First-principles data

BaSb₂B₂O₇ [R32] | r2SCAN+rVV10 | density: 5.25 g/cm³ | energy above competing phases: 12 meV/atom | cohesive energy: 5.68 eV/atom
Hf₄ZnN₂ [Cmcm], neutral N vacancy, N-rich regime | r²SCAN | formation energy: 4.5 eV
NASICON-type Nb₂(PO₄)₃ | r2SCAN+rVV10 (remark: with most of the surface rearranged) | mean surface energy of the equilibrium shape: 0.86 J/m² | share of the equilibrium shape on its main form of face: 38 % | flatness of the equilibrium shape: 1.106 | elongation of the equilibrium shape: 1 | sphericity of the equilibrium shape: 0.97 | formation energy of a 5 nm particle: -2.521 eV per atom
LaNiZn [P-62m] | r²SCAN | bulk modulus: 74 GPa
TiNi₂Cu [Pmmn], (102) surface plane, without spin polarization | r2SCAN+rVV10 | surface energy: 2.7 J/m2
TiW [Cmmm], (010) surface plane | the study of adsorption in HSE06+D4 (starting from r2SCAN's structures) | adsorption energy of H by HSE06+D4: -1.28 eV
Bi₂OF₄ [C2/c] | DD-r2SCANH with spin-orbit coupling | calculated band gap: 6.1 eV
RuTeSe [P213], (201) surface | r2SCAN+rVV10 | surface energy: 1.5 J/m2